First-principles data

SrPtPoO6 [P312]
functional: r2SCAN
shortest Pt–O bond length: 2.00 angstrom
shortest Po–O bond length: 2.09 angstrom
shortest Sr–O bond length: 2.52 angstrom

Mg6Ir2Pt [P-3m1]
functional: r2SCAN
shortest Mg–Pt bond length: 2.54 angstrom
shortest Mg–Ir bond length: 2.64 angstrom

CsTlI4 [P21/c]
functional: r²SCAN+rVV10
shortest Tl–I bond length: 2.79 angstrom
shortest Cs–I bond length: 3.95 angstrom

Y3Fe2Ge3 [Cmcm]
functional: r2SCAN
shortest Fe–Ge bond length: 2.44 angstrom
shortest Y–Ge bond length: 2.95 angstrom

RbKGeSe2S [C2/m]
functional: r²SCAN+rVV10
shortest Ge–Se bond length: 2.29 angstrom
shortest Ge–S bond length: 2.30 angstrom
shortest K–Se bond length: 3.21 angstrom
shortest Rb–Se bond length: 3.45 angstrom

Ba3Ca3Cr2N8 [P212121]
functional: r2SCAN
shortest Cr–N bond length: 1.71 angstrom
shortest Ca–N bond length: 2.37 angstrom
shortest Ba–N bond length: 2.57 angstrom

CeAg2HgCl8 [P2/m]
functional: r²SCAN+rVV10
shortest Hg–Cl bond length: 2.44 angstrom
shortest Ce–Cl bond length: 2.60 angstrom
shortest Ag–Cl bond length: 2.69 angstrom

K2PdF5 [P4/mmm]
functional: r2SCAN
shortest Pd–F bond length: 1.96 angstrom
shortest K–F bond length: 2.91 angstrom

AgNbS4 [P1]
functional: r2SCAN
smallest sulfur–sulfur separation d_min: 2.04 angstrom
shortest Ag–S bond length: 2.41 angstrom
shortest Nb–S bond length: 2.52 angstrom

bismuth arsenate [Pmn21]
functional: r2SCAN
shortest As–O bond length: 1.67 angstrom
shortest Bi–O bond length: 2.29 angstrom

PrMg12 [I4/mmm]
functional: r2SCAN
smallest magnesium–magnesium separation d_min: 2.95 angstrom
shortest Pr–Mg bond length: 3.62 angstrom

Ag5ZnSb [P4/mmm]
functional: r2SCAN
smallest silver–silver separation d_min: 2.85 angstrom
shortest Ag–Zn bond length: 2.85 angstrom
shortest Ag–Sb bond length: 2.91 angstrom

SrNiF5 [P212121]
functional: r²SCAN+U
shortest Ni–F bond length: 1.79 angstrom
shortest Sr–F bond length: 2.42 angstrom

FeRu4Ir7 [P-1]
functional: r2SCAN
smallest iridium–iridium separation d_min: 2.67 angstrom
shortest Ru–Ir bond length: 2.67 angstrom
shortest Fe–Ir bond length: 2.68 angstrom

Rb4PbU3O12 [Im-3m]
functional: r2SCAN
shortest U–O bond length: 1.93 angstrom
shortest Pb–O bond length: 2.47 angstrom
shortest Rb–O bond length: 3.11 angstrom

LiZr2(AsO4)3 [R-3c]
functional: r2SCAN
shortest As–O bond length: 1.68 angstrom
shortest Zr–O bond length: 2.04 angstrom
shortest Li–O bond length: 2.33 angstrom